[TASK] Pb₂SSe (No. 129): CBM effective mass = 0.20 m0